DFT results

According to GGA-PBEsol, Mg2CdZn3O6 [P3m1] (+2.4% biaxial strain in the (11-20) plane, other dimensions held) has a mean NN distance of 2.166 Å, a shortest bond length from Mg to its first coordination sphere of 2.134 Å and a first-shell Mg bond distance (max.) of 2.172 Å. At the GGA-PBE level, an atomically thin sheet of SeTeTi (in the MoSeTe lattice) shows a mean NN distance of 2.614 Å, a thickness d from the bottommost to the topmost atom of 3.535 Å and a mean Ti-site bond distance (CN = 6) of 2.662 Å. At the GGA-PBE level, CoF$_7$Li$_4$ [#216] (biaxial ε$_∥$ = -0.75%, (001) plane) (remark: doubtful: the cells may differ in a second way, such as a distortion that only some of them made, so their differences needn't come from the stated change) shows a mean NN distance of 1.852 Å, a shortest bond length from Li to its first coordination sphere of 1.785 Å, a first-shell Li bond distance (max.) of 1.902 Å and a strain along the (001) plane normal of 1.218 %. At the GGA-PBEsol level, Pb$_4$S$_4$SeZn [#8] (in the Pb$_4$CdS$_4$Se lattice) shows a mean NN distance of 2.630 Å and a mean Zn-site bond distance (CN = 6) of 2.779 Å.